DFT results

ordered HfSi$_{0.75}$Ge$_{0.25}$ [Cmmm, orthorhombic], at the lattice parameters of Ti$_4$Si$_3$Ge by LDA -> density of states within about 0.2 eV of the Fermi level 0.321 states/eV per atom
ordered Si$_{0.5}$Ge$_{0.375}$Sn$_{0.125}$ [P3m1, trigonal] by BLYP -> density of states within about 0.2 eV of the Fermi level 0.041 states/eV per atom
Cu-Zn compound Cu$_5$Zn [P-3m1, trigonal], (11-20)-plane biaxial strain: -1.2% by PBE -> density of states within about 0.2 eV of the Fermi level 0.285 states/eV per atom
CdSnSSe [P4/mmm, tetragonal] by r2SCAN -> density of states within about 0.2 eV of the Fermi level 0.149 states/eV per atom